According to HISS, near-interface oxygen vacancy in a-Y2O3/a-SiO2 (at a depth of 2.7 Å in amorphous Y2O3 from interface 1, 4-fold coordinated by Y) (remark: one site in one model; the glass itself may hold the carrier; the same calculation in HSE06 missed its lab check) has a (0/-1) charge transition level above the VBM of amorphous Y2O3 of 4.99 eV.